Simulation summary

Task: estimate the r²SCAN with half a core hole result for an O atom (of a hydroxyl; neighbours Ga at 2.05 Å (which has 6 O), In at 2.15 Å (6 O); H at 0.973 Å; 0.97 Å from the defect) at interstitial H (charge +1; as a hydroxyl; nearest metals Ga at 2.2 Å, In at 2.6 Å, In at 3.0 Å, Ga at 3.1 Å and In at 3.2 Å) in amorphous indium gallium oxide with an atomic In:Ga ratio of 3:1 (broadening = 1 eV, energy calibrated to expt. ZnO peak) (remark: such values missed their lab check; a learned potential made the glass).
Answer: onset of the O K-edge absorption (where the cross-section reaches 0.25 Mb) 533.20 eV, centroid of the O K-edge absorption (over 528 to 548 eV) 540.02 eV, peak energy of the O K-edge absorption (1st of 5 peaks) 536.0 eV, peak energy of the O K-edge absorption (2nd of 5 peaks) 538.5 eV, peak energy of the O K-edge absorption (3rd of 5 peaks) 541.1 eV and peak energy of the O K-edge absorption (4th of 5 peaks) 543.7 eV

Task: estimate the r²SCAN with half a core hole result for an O atom (neighbours Ga at 1.82 Å (which has 4 O), In at 2.15 Å (6 O), In at 2.16 Å (6 O), In at 2.56 Å (6 O)) in amorphous indium gallium oxide with an atomic In:Ga ratio of 2:1 (no defects, quench #5, broadening = 1 eV, energy calibrated to expt. ZnO peak) (remark: such values missed their lab check; a learned potential made the glass).
Answer: onset of the O K-edge absorption (where the cross-section reaches 0.25 Mb) 531.96 eV, centroid of the O K-edge absorption (over 528 to 548 eV) 539.08 eV, peak energy of the O K-edge absorption (1st of 3 peaks) 533.7 eV, peak energy of the O K-edge absorption (2nd of 3 peaks) 536.0 eV and peak energy of the O K-edge absorption (3rd of 3 peaks) 539.7 eV

Task: estimate the LAK with a full core hole on r²SCAN geometries result for an O atom (of a hydroxyl; neighbours Ga at 1.85 Å (which has 4 O), In at 2.22 Å (6 O); H at 0.969 Å; 0.97 Å from the defect) at interstitial H (charge +1; as a hydroxyl; nearest metals Ga at 2.5 Å, In at 2.7 Å, Ga at 2.8 Å, In at 3.1 Å and Ga at 3.2 Å) in amorphous In-Ga-Zn oxide (In:Ga:Zn = 1:4:1) (1 eV broadening, energy scale calibrated to ZnO's measured peak) (remark: such values missed their lab check; a learned potential made the glass).
Answer: onset of the O K-edge absorption (where the cross-section reaches 0.25 Mb) 533.93 eV, centroid of the O K-edge absorption (over 528 to 548 eV) 539.38 eV and peak energy of the O K-edge absorption (the only peak) 536.0 eV

Task: estimate the LAK with a full core hole on r²SCAN geometries result for an O atom (neighbours Ga at 1.80 Å (which has 4 O), Zn at 2.00 Å (5 O), In at 2.11 Å (6 O)) in amorphous InGaZnO4 (cooled at 270 K/ps) (defect-free, quenched sample 7, 1 eV broadening, energy scale calibrated to ZnO's measured peak) (remark: such values missed their lab check; a learned potential made the glass).
Answer: onset of the O K-edge absorption (where the cross-section reaches 0.25 Mb) 531.80 eV, centroid of the O K-edge absorption (over 528 to 548 eV) 538.37 eV, peak energy of the O K-edge absorption (1st of 3 peaks) 534.2 eV, peak energy of the O K-edge absorption (2nd of 3 peaks) 538.5 eV and peak energy of the O K-edge absorption (3rd of 3 peaks) 541.3 eV

Q: What does r²SCAN with half a core hole give for an O atom (neighbours Ga at 1.88 Å (which has 5 O), In at 2.08 Å (6 O), In at 2.22 Å (6 O)) in amorphous oxide with a metal composition of In:Ga:Zn = 4:2:3 (no defects, quench #5, broadening = 1 eV, energy calibrated to expt. ZnO peak) (remark: such values missed their lab check; a learned potential made the glass)?
A: The onset of the O K-edge absorption (where the cross-section reaches 0.25 Mb) is 531.37 eV, the centroid of the O K-edge absorption (over 528 to 548 eV) is 538.59 eV, the peak energy of the O K-edge absorption (1st of 2 peaks) is 533.4 eV and the peak energy of the O K-edge absorption (2nd of 2 peaks) is 539.0 eV.

Task: estimate the r²SCAN with half a core hole result for an O atom (neighbours Zn at 1.96 Å (which has 4 O), Zn at 1.97 Å (4 O), Zn at 2.07 Å (4 O), In at 2.21 Å (6 O)) in amorphous indium zinc oxide with an atomic In:Zn ratio of 1:2 (no defects, quench #5, broadening = 1 eV, energy calibrated to expt. ZnO peak) (remark: such values missed their lab check; a learned potential made the glass).
Answer: onset of the O K-edge absorption (where the cross-section reaches 0.25 Mb) 531.84 eV, centroid of the O K-edge absorption (over 528 to 548 eV) 538.57 eV, peak energy of the O K-edge absorption (1st of 3 peaks) 536.8 eV, peak energy of the O K-edge absorption (2nd of 3 peaks) 538.6 eV and peak energy of the O K-edge absorption (3rd of 3 peaks) 546.8 eV

Task: estimate the LAK with a full core hole on r²SCAN geometries result for the mean spectrum of 64 random O atoms in amorphous indium gallium oxide with an atomic In:Ga ratio of 1:2 (defects: none, broadening: 1 eV, energy calibration: ZnO peak (expt.)) (remark: such values missed their lab check; a learned potential made the glass).
Answer: onset of the O K-edge absorption (where the cross-section reaches 0.25 Mb) 532.20 eV, centroid of the O K-edge absorption (over 528 to 548 eV) 538.65 eV and peak energy of the O K-edge absorption (the only peak) 534.3 eV

Q: What does LAK with a full core hole on r²SCAN geometries give for an O atom (neighbours Ga at 1.82 Å (which has 4 O), Ga at 1.92 Å (4 O), Zn at 1.99 Å (4 O)) in amorphous In-Ga-Zn oxide (In:Ga:Zn = 1:3:2) (defect-free, quenched sample 5, 1 eV broadening, energy scale calibrated to ZnO's measured peak) (remark: such values missed their lab check; a learned potential made the glass)?
A: The onset of the O K-edge absorption (where the cross-section reaches 0.25 Mb) is 532.27 eV, the centroid of the O K-edge absorption (over 528 to 548 eV) is 538.83 eV, the peak energy of the O K-edge absorption (1st of 3 peaks) is 534.1 eV, the peak energy of the O K-edge absorption (2nd of 3 peaks) is 537.9 eV and the peak energy of the O K-edge absorption (3rd of 3 peaks) is 541.4 eV.